trigonal AcAlSeO<sub>6</sub> in #149 | DFT (r2SCAN) | n(Al 3p) per atom summed over filled states 0.6 | occupied Al 3p band center relative to the valence band maximum -3.60 eV | n(Ac 6d) per atom summed over filled states 1.0 | occupied Ac 6d band center relative to the valence band maximum -2.68 eV | n(Ac 5f) per atom summed over filled states 0.4 | occupied Ac 5f band center relative to the valence band maximum -2.02 eV
tetragonal potassium ruthenium rhodium arsenide (KRuRhAs<sub>2</sub>) in #119 | DFT (r2SCAN) | n(K 3p) per atom summed over filled states 6.0 | centre of gravity of the occupied K 3p states with respect to the Fermi energy -14.85 eV | n(Ru 4d) per atom summed over filled states 7.4 | centre of gravity of the occupied Ru 4d states with respect to the Fermi energy -2.42 eV | n(Rh 4d) per atom summed over filled states 8.4 | centre of gravity of the occupied Rh 4d states with respect to the Fermi energy -2.90 eV
tetragonal MgVRhIr intermetallic in #99 | DFT (r2SCAN) | n(V 3d) per atom summed over filled states 3.8 | centre of gravity of the occupied V 3d states with respect to the Fermi energy -2.70 eV | n(Rh 4d) per atom summed over filled states 8.5 | centre of gravity of the occupied Rh 4d states with respect to the Fermi energy -2.89 eV | n(Ir 5d) per atom summed over filled states 8.2 | centre of gravity of the occupied Ir 5d states with respect to the Fermi energy -3.30 eV
triclinic iron(II) dithionate in #2 | r2SCAN+U | n(Fe 3d) per atom summed over filled states 6.1 | occupied Fe 3d band center relative to the valence band maximum -3.23 eV | n(S 3p) per atom summed over filled states 1.6 | occupied S 3p band center relative to the valence band maximum -6.98 eV | n(O 2p) per atom summed over filled states 4.8 | occupied O 2p band center relative to the valence band maximum -4.67 eV
monoclinic barium ruthenium boride (Ba<sub>2</sub>Ru<sub>3</sub>B<sub>5</sub>) in #5 | DFT (r2SCAN) | n(Ba 5p) per atom summed over filled states 5.9 | centre of gravity of the occupied Ba 5p states with respect to the Fermi energy -13.40 eV | n(Ru 4d) per atom summed over filled states 7.2 | centre of gravity of the occupied Ru 4d states with respect to the Fermi energy -2.97 eV | n(B 2p) per atom summed over filled states 2.5 | centre of gravity of the occupied B 2p states with respect to the Fermi energy -3.89 eV
monoclinic iron niobium selenide (FeNbSe<sub>2</sub>) in #14 | r2SCAN+rVV10 | n(Fe 3d) per atom summed over filled states 6.7 | centre of gravity of the occupied Fe 3d states with respect to the Fermi energy -2.83 eV | n(Nb 4d) per atom summed over filled states 4.3 | centre of gravity of the occupied Nb 4d states with respect to the Fermi energy -3.01 eV | n(Se 4p) per atom summed over filled states 4.4 | centre of gravity of the occupied Se 4p states with respect to the Fermi energy -4.07 eV
Ba(SCN)Cl·H2O in Pnma | r2SCAN+rVV10 | n(N 2p) per atom summed over filled states 3.8 | occupied N 2p band center relative to the valence band maximum -2.63 eV | n(H 1s) per atom summed over filled states 0.4 | occupied H 1s band center relative to the valence band maximum -6.81 eV | n(S 3p) per atom summed over filled states 4.4 | occupied S 3p band center relative to the valence band maximum -1.54 eV
Co12Ni17 in I-43m | DFT (r2SCAN) | n(Co 3d) per atom summed over filled states 7.7 | centre of gravity of the occupied Co 3d states with respect to the Fermi energy -3.21 eV | n(Ni 3d) per atom summed over filled states 8.8 | centre of gravity of the occupied Ni 3d states with respect to the Fermi energy -2.25 eV
rhombohedral Y<sub>8</sub>GaGe<sub>3</sub>Te<sub>4</sub> in #166 | r2SCAN+rVV10 | n(Y 4d) per atom summed over filled states 2.0 | centre of gravity of the occupied Y 4d states with respect to the Fermi energy -2.28 eV | n(Ga 4s) per atom summed over filled states 1.3 | centre of gravity of the occupied Ga 4s states with respect to the Fermi energy -5.79 eV | n(Ga 4p) per atom summed over filled states 2.5 | centre of gravity of the occupied Ga 4p states with respect to the Fermi energy -0.82 eV
Sr2YRh4Sb3 in P-4m2 | DFT (r2SCAN) | n(Sb 5p) per atom summed over filled states 3.6 | centre of gravity of the occupied Sb 5p states with respect to the Fermi energy -3.64 eV
cubic ZrPdAuGa intermetallic in #216 | DFT (r2SCAN) | n(Zr 4d) per atom summed over filled states 3.0 | centre of gravity of the occupied Zr 4d states with respect to the Fermi energy -2.92 eV | n(Pd 4d) per atom summed over filled states 9.3 | centre of gravity of the occupied Pd 4d states with respect to the Fermi energy -3.34 eV | n(Au 5d) per atom summed over filled states 9.5 | centre of gravity of the occupied Au 5d states with respect to the Fermi energy -5.51 eV
tetragonal YPtAl<sub>3</sub> intermetallic in #107 | DFT (r2SCAN) | n(Y 4d) per atom summed over filled states 2.0 | centre of gravity of the occupied Y 4d states with respect to the Fermi energy -2.19 eV | n(Pt 5d) per atom summed over filled states 9.1 | centre of gravity of the occupied Pt 5d states with respect to the Fermi energy -4.11 eV | n(Al 3p) per atom summed over filled states 2.2 | centre of gravity of the occupied Al 3p states with respect to the Fermi energy -3.28 eV
rhombohedral gold bismuth selenide (AuBi<sub>2</sub>Se) in #166 | r2SCAN+rVV10 | n(Au 5d) per atom summed over filled states 9.6 | centre of gravity of the occupied Au 5d states with respect to the Fermi energy -5.04 eV | n(Bi 6s) per atom summed over filled states 1.9 | centre of gravity of the occupied Bi 6s states with respect to the Fermi energy -10.98 eV | n(Bi 6p) per atom summed over filled states 2.9 | centre of gravity of the occupied Bi 6p states with respect to the Fermi energy -3.43 eV
tetragonal thorium palladium germanide (ThPd<sub>2</sub>Ge<sub>2</sub>) in #139 | DFT (r2SCAN) | n(Ge 4s) per atom summed over filled states 1.3 | centre of gravity of the occupied Ge 4s states with respect to the Fermi energy -9.23 eV | n(Ge 4p) per atom summed over filled states 2.8 | centre of gravity of the occupied Ge 4p states with respect to the Fermi energy -3.44 eV
triclinic KHg<sub>2</sub>SeBr<sub>8</sub> in #2 | r2SCAN+rVV10 | n(K 3p) per atom summed over filled states 6.0 | occupied K 3p band center relative to the valence band maximum -12.46 eV | n(Hg 5d) per atom summed over filled states 9.9 | occupied Hg 5d band center relative to the valence band maximum -6.22 eV | n(Se 4p) per atom summed over filled states 3.4 | n(Br 4p) per atom summed over filled states 5.4
Ba2CuSi2O7 in C2/c | DFT (r2SCAN) | n(Ba 5p) per atom summed over filled states 5.9 | occupied Ba 5p band center relative to the valence band maximum -11.03 eV | n(Cu 3d) per atom summed over filled states 9.2 | occupied Cu 3d band center relative to the valence band maximum -1.65 eV | n(Si 3p) per atom summed over filled states 0.9 | occupied Si 3p band center relative to the valence band maximum -4.50 eV
YRuIn5 in P4/mmm | DFT (r2SCAN) | n(Y 4d) per atom summed over filled states 2.4 | centre of gravity of the occupied Y 4d states with respect to the Fermi energy -2.27 eV | n(Ru 4d) per atom summed over filled states 7.6 | centre of gravity of the occupied Ru 4d states with respect to the Fermi energy -1.84 eV | n(In 5s) per atom summed over filled states 1.1 | centre of gravity of the occupied In 5s states with respect to the Fermi energy -5.78 eV
orthorhombic zinc tin phosphide (ZnSnP<sub>14</sub>) in #62 | DFT (r2SCAN) | n(P 3p) per atom summed over filled states 3.4 | occupied P 3p band center relative to the valence band maximum -3.95 eV
hexagonal cerium palladium antimonide (CePdSb) in #194 | DFT (r2SCAN) | n(Ce 5d) per atom summed over filled states 1.9 | occupied Ce 5d band center relative to the valence band maximum -2.88 eV | n(Ce 4f) per atom summed over filled states 1.2 | occupied Ce 4f band center relative to the valence band maximum -0.69 eV | n(Pd 4d) per atom summed over filled states 9.4 | occupied Pd 4d band center relative to the valence band maximum -3.42 eV
monoclinic Ba<sub>2</sub>PtGa intermetallic in #11 | DFT (r2SCAN) | n(Ba 5p) per atom summed over filled states 6.0 | centre of gravity of the occupied Ba 5p states with respect to the Fermi energy -14.17 eV | n(Pt 5d) per atom summed over filled states 9.3 | centre of gravity of the occupied Pt 5d states with respect to the Fermi energy -2.98 eV | n(Ga 4s) per atom summed over filled states 1.6 | centre of gravity of the occupied Ga 4s states with respect to the Fermi energy -6.07 eV
MgIn3Sn in P21/c | DFT (r2SCAN) | n(Sn 5p) per atom summed over filled states 2.7 | centre of gravity of the occupied Sn 5p states with respect to the Fermi energy -2.87 eV
La3Ge2S8Cl in C2/c | DFT (r2SCAN) | n(S 3p) per atom summed over filled states 4.6 | occupied S 3p band center relative to the valence band maximum -1.96 eV | n(Cl 3p) per atom summed over filled states 5.5 | occupied Cl 3p band center relative to the valence band maximum -2.00 eV
orthorhombic cesium magnesium actinium fluoride (CsMgAcF<sub>6</sub>) in #74 | DFT (r2SCAN) | n(Cs 5p) per atom summed over filled states 5.9 | occupied Cs 5p band center relative to the valence band maximum -4.35 eV | n(Ac 6d) per atom summed over filled states 0.8 | occupied Ac 6d band center relative to the valence band maximum -2.00 eV | n(Ac 5f) per atom summed over filled states 0.4 | occupied Ac 5f band center relative to the valence band maximum -1.48 eV
monoclinic Ba<sub>6</sub>Sr<sub>2</sub>Ca<sub>3</sub> intermetallic in #12 | DFT (r2SCAN) | n(Ba 5p) per atom summed over filled states 6.0 | centre of gravity of the occupied Ba 5p states with respect to the Fermi energy -14.72 eV